Computed values

- BaGa₂GeS₆ in P1, triclinic: r2SCAN meta-GGA modulus of elasticity in shear 18 GPa, Young's modulus of elasticity 47 GPa